Computed values

## amorphous Ga-Zn oxide (Ga:Zn = 5:1), Ga atom (bonded to 5 O; 2.44 Å from the defect) at interstitial H (charge +1; as a hydroxyl; nearest metals Ga at 2.3 Å, Ga at 2.4 Å, Ga at 2.7 Å, Ga at 2.9 Å and Ga at 3.0 Å)
r2SCAN meta-GGA results
remark: such values missed their lab check; a learned potential made the glass
C_Q(⁷¹Ga): 9.1 MHz
EFG asymmetry parameter η: 0.36

## initially bare TiN(100), after adding 8.4 Cl per nm², one impact of a neutral 50 eV Ar atom, θ = 0°, impact point 0.1 Å from the topmost atom, Cl, trajectory 0.10 Å from Cl sitting 2.2 Å above the top and 0.10 Å from top-level Ti, T = 0 K
r2SCAN molecular dynamics results
remark: not checked against measurements; one trajectory, not a mean
final translational energy E_f of scattered Ar: 1.53 eV
percentage of initial kinetic energy retained by the reflected argon: 3.1 %
exit angle of the scattered Ar from the surface normal: 34 deg
deflection angle of the reflected Ar from its incoming direction: 146 deg
energy along the normal that the Cl ejected from the front lacks to escape: 0.30 eV
lateral kinetic energy of the Cl ejected from the front (as it comes clear): 0.24 eV

## bare tetragonal SrTiO3(001), SrO-ended, ordered monolayer of the phosphonic acid C18H39O3P (R-PO(OH)2 → RPO3H* + H*, R = octadecyl, H* on a surface anion), grafting density 3.3 molecules/nm², 1 per simulation cell
rev-vdW-DF2 results
remark: this kind of calculation missed its lab check; protons moved, so the layer isn't quite the equation's product; includes a rearrangement of the surface
monolayer thickness d between the uppermost atoms of the uncoated substrate and of the molecules, neglecting H: 16.2 Å

## a-In–Ga–Zn–O with cation ratio In:Ga:Zn = 1:1:2, Ga atom (bonded to 4 O; 3.06 Å from the defect) at interstitial H (charge +1; as a hydroxyl; nearest metals Ga at 2.5 Å, In at 2.7 Å, Zn at 2.7 Å, Zn at 2.7 Å and Zn at 2.9 Å)
r2SCAN meta-GGA results
remark: such values missed their lab check; a learned potential made the glass
C_Q(⁷¹Ga): 26.5 MHz
EFG asymmetry parameter η: 0.28

## one bromine atom on suspended monolayer 1H-MoS₂ with a single top-side sulfur vacancy
transition-state theory on HSE06-D3(BJ) on r2SCAN+rVV10 geometries results
remark: not checked against measurements; bonds of the sheet break open; the atom probably desorbs more easily than it passes; rough, by a factor of ten or more; no tunnelling
log10 of the hopping rate through the sheet in s⁻¹ from the landing site of a guest approaching from above, 25 °C: -125.6
log10 of the hopping rate through the sheet in s⁻¹ from the landing site of a guest approaching from above, 400 °C: -48.8

## (110)-oriented silicon with hydrogen surface termination outside the reaction site, band of the bend of SiH bonded to Ge (mixed with the bend of SiH bonded to three Si; one mode per cell) at the reacting site after the step SiH3* → SiH* + H2(g) (at two bonded surface atoms (Ge-SiH3 and Ge-H)), supercell cross-section 1.3 nm²
r2SCAN+rVV10 results
remark: not checked against measurements; the product may have lower forms
IR intensity per cell with the field normal to the surface: 3.0 km/mol

## β-gallium oxide (C2/m), Nb_{Ga} defect, charge +1, spin 1/2, on the Ga site with 6 O at a mean 2.00 Å, about Cs symmetry, nucleus: Ga with 4 O at 1.82 to 1.88 Å, 3.49 Å from the atom with the most spin, mean of 2 alike
r2SCAN on HSE06 geometries results
C_Q(⁶⁹Ga): 18.2 MHz
net spin within the atom's Voronoi cell: 0.001 electrons

## Al diffusion in bulk fcc Ir
r2SCAN meta-GGA results
remark: this method missed its lab check
migration energy of the Al–vacancy pair on Ir sites: 2.50 eV